Computed values

Calculations on CdZn2S2Te (Imm2) with DFT-LDA yield an electron effective mass of 0.09 electron masses.

With EV93, we obtain for Mg6S2Te3Se (P1, #1) an electron effective mass of 0.24 electron masses.

With r²SCAN, we obtain for ordered Ga0.5Al0.5As0.25Sb0.75 (Cm, #8) an electron effective mass of 0.09 electron masses.

With r2SCAN+rVV10, we obtain for InK2TlCl4 (P2/m, #10) an electron effective mass of 0.48 electron masses.

Calculations on K2SrCd2S4 (C2/m) with GGA-PBEsol yield an electron effective mass of 0.27 electron masses.

Calculations on CdLiSb (P63mc, #186) with r²SCAN yield an electron effective mass of 0.05 electron masses.

With r²SCAN, we obtain for SnInNaF6 (P312, #149) an electron effective mass of 0.64 electron masses.

With r²SCAN, we obtain for SrGeTe2 (R-3m) an electron effective mass of 0.22 electron masses.

Calculations on ordered MgSe0.5Te0.5 (R-3m, #166) with AM05 yield an electron effective mass of 0.24 electron masses.

Calculations on Ag2Al2SeS3 (C2) with r²SCAN yield an electron effective mass of 0.22 electron masses.

With r²SCAN, we obtain for ordered Mg0.5Cd0.5SiP2 (I-4, #82) an electron effective mass of 0.39 electron masses.

Calculations on PdCaO3 (P6322, #182) with r2SCAN+D3(BJ) (remark: doubtful) yield an electron effective mass of 2.10 electron masses.

With HISS, we obtain for Pb3MgS2Se2 (Pmm2, #25) an electron effective mass of 0.15 electron masses.

With GGA-PBEsol, we obtain for NaBC (P-6m2, #187) an electron effective mass of 0.32 electron masses.

With r²SCAN, we obtain for Zn3Cd2MgO6 (P3m1, #156) an electron effective mass of 0.18 electron masses.

With HSE, we obtain for CdBe3S2Se2 (R3m, #160) an electron effective mass of 0.38 electron masses.